Computed values

With GGA-PBE, we obtain for Hf₂O₇B₂ (#71) a density of 5.82 g/cm³, an energy above competing phases of 130 meV/atom and a cohesive energy of 7.13 eV/atom.
Calculations on chromium sesquioxide (#15) with r²SCAN+U yield a density of 4.99 g/cm³ and an energy above competing phases of 120 meV/atom. When Cr2O3 (hexagonal, R-3c) is measured, the density is 5.2 g/cm³.
With GGA-PBE, we obtain for Cu₅YS₄ (#15) (spin-unpolarized) a density of 5.17 g/cm³ and a cohesive energy of 4.03 eV/atom.
Calculations on CuCa₂KO₂Cl₃ (#129) with r2SCAN meta-GGA yield a density of 2.94 g/cm³, an energy above competing phases of 52 meV/atom and a cohesive energy of 4.33 eV/atom.
Calculations on beta-copper(II) diphosphate (#12) with vdW-DF3-opt2 yield a density of 4.07 g/cm³ and an energy above competing phases of -21 meV/atom. Measurements on Cu2P2O7 (C2/c) find a density of 4.15 g/cm³.
With r²SCAN+U, we obtain for CrFe₃O₆ (#155) a density of 5.22 g/cm³ and an energy above competing phases of 11 meV/atom.
With r²SCAN+rVV10, we obtain for SnFeCsTe₃ (#69) a density of 5.22 g/cm³, an energy above competing phases of 54 meV/atom, a cohesive energy of 3.27 eV/atom and a states at Fermi level of 0.16 per eV per atom.
Calculations on Al₃Eu (#221) with r2SCAN meta-GGA yield a density of 4.79 g/cm³, an energy above competing phases of 109 meV/atom, a cohesive energy of 3.49 eV/atom and a states at Fermi level of 0.49 per eV per atom.
Calculations on MoV₂O₈ (#1) with r²SCAN+rVV10 yield a density of 3.31 g/cm³, an energy above competing phases of 63 meV/atom and a cohesive energy of 5.80 eV/atom.
With r2SCAN meta-GGA, we obtain for La₂GeI₂ (#164) a density of 5.10 g/cm³, an energy above competing phases of -25 meV/atom and a cohesive energy of 4.36 eV/atom.
Calculations on Fe₂Na₃O₄ (#20) with r2SCAN meta-GGA yield a density of 3.49 g/cm³, an energy above competing phases of 96 meV/atom and a cohesive energy of 4.22 eV/atom.
With r2SCAN meta-GGA, we obtain for CuTlF₆ (#148) a density of 6.15 g/cm³ and a cohesive energy of 3.22 eV/atom.